Computed values

Na5CuO4 (space group P4/nmm) by r2SCAN => energy above hull (E_hull) 50 meV per atom, cohesive energy 3.33 eV per atom, theoretical density 3.34 g/cm3
Li₃Tb₂TmSe₆ (space group No. 12) by r2SCAN => a-axis electron effective mass 0.41 m_e, electron effective mass along b 0.41 m_e, conduction-band effective mass normal to the (001) plane 0.54 m_e
Ca2Zn3Al6 (space group P-62m) by r2SCAN => partial DOS of Ca 3d states at EF per eV and Ca atom 0.44, partial DOS of Zn 3d states at EF per eV and Zn atom 0.012, partial DOS of Al 3p states at EF per eV and Al atom 0.28
MnIn₂SnO₆ (space group No. 148) by r²SCAN+U shifted to the HSE06 gap => computed absorption onset relative to the band gap 0.92 eV, E_onset (direct absorption, α = 10/μm) 4.14 eV, absorption coefficient at 589 nm from direct transitions 0.35 per μm, limiting efficiency of a 0.5-micrometre-thick solar cell based on the direct absorption spectrum 11.0 %
C₁₃H₁₆AgBrN₂ (space group No. 2) by r²SCAN+rVV10 => C44 6.1 GPa, C55 6.1 GPa, C66 5.1 GPa, C14 -1.7 GPa, C15 0.5 GPa, C16 -0.7 GPa
Bi₂CuFeO₆ (space group No. 146) by r²SCAN+U shifted to the HSE06 gap => computed absorption onset relative to the band gap 0.41 eV, E_onset (direct absorption, α = 10/μm) 1.80 eV, absorption coefficient at 589 nm from direct transitions 43 per μm, limiting efficiency of a 0.5-micrometre-thick solar cell based on the direct absorption spectrum 20.4 %
Pd₁₄PtAg (space group No. 38) by r2SCAN => DOS(EF) 1.22 per eV per atom
Cs₄PdP₂Se₈ (space group No. 14) by r²SCAN+rVV10 => hole eff. mass (9° from a) 1.0 m_e, hole effective mass at 9° from the c* axis 5.3 m_e, hole effective mass along b 5.7 m_e